r2SCAN meta-GGA run on cubic Hf1 Mg1 Pt1 Rh1 in F-43m finished: reflectivity at 450 nm = 37 %, reflectivity at 550 nm = 34 %, reflectivity at 633 nm = 49 %, reflectivity at 650 nm = 54 %
r2SCAN meta-GGA run on tetragonal Ba1 In1 Y1 in P4/nmm finished: reflectivity at 450 nm = 45 %, reflectivity at 550 nm = 48 %, reflectivity at 633 nm = 48 %, reflectivity at 650 nm = 49 %
r2SCAN meta-GGA run on tetragonal Mn1 Pd5 Sn1 in P4/mmm finished: reflectivity at 450 nm = 59 %, reflectivity at 550 nm = 59 %, reflectivity at 633 nm = 59 %, reflectivity at 650 nm = 59 %
r2SCAN+rVV10 run on orthorhombic Al1 La3 Se2 in Immm finished: reflectivity at 450 nm = 29 %, reflectivity at 550 nm = 36 %, reflectivity at 633 nm = 41 %, reflectivity at 650 nm = 42 %
r2SCAN meta-GGA run on Gd3ZrO in Pm-3m finished: reflectivity at 450 nm = 52 %, reflectivity at 550 nm = 55 %, reflectivity at 633 nm = 56 %, reflectivity at 650 nm = 56 %
r2SCAN meta-GGA run on orthorhombic Hf2 Ir3 Pt3 in Pmmm finished: reflectivity at 450 nm = 53 %, reflectivity at 550 nm = 46 %, reflectivity at 633 nm = 49 %, reflectivity at 650 nm = 49 %
r2SCAN meta-GGA run on orthorhombic In1 Rh5 Sc2 in Pbam finished: reflectivity at 450 nm = 57 %, reflectivity at 550 nm = 53 %, reflectivity at 633 nm = 49 %, reflectivity at 650 nm = 47 %
r2SCAN meta-GGA run on orthorhombic B4 Ca2 Co3 Ir2 in Fmmm finished: reflectivity at 450 nm = 45 %, reflectivity at 550 nm = 51 %, reflectivity at 633 nm = 54 %, reflectivity at 650 nm = 54 %
r2SCAN meta-GGA run on Cu2HgSnTeS3 in Cm finished: reflectivity at 450 nm = 27 %, reflectivity at 550 nm = 29 %, reflectivity at 633 nm = 30 %, reflectivity at 650 nm = 30 %
r2SCAN meta-GGA run on orthorhombic Bi1 In5 Sn2 in Pbam finished: reflectivity at 450 nm = 76 %, reflectivity at 550 nm = 76 %, reflectivity at 633 nm = 75 %, reflectivity at 650 nm = 76 %
r2SCAN meta-GGA run on trigonal Co1 Fe2 in P-3m1 finished: reflectivity at 450 nm = 52 %, reflectivity at 550 nm = 54 %, reflectivity at 633 nm = 55 %, reflectivity at 650 nm = 55 %
r2SCAN meta-GGA run on tetragonal Ca1 La2 Sn1 in P4/mmm finished: reflectivity at 450 nm = 46 %, reflectivity at 550 nm = 50 %, reflectivity at 633 nm = 54 %, reflectivity at 650 nm = 55 %